crystal; space group; theory; mean spins with what they induce (Mn) [μB]
Ba2MnPtO6; P-3m1, #164; r2SCAN+U; 3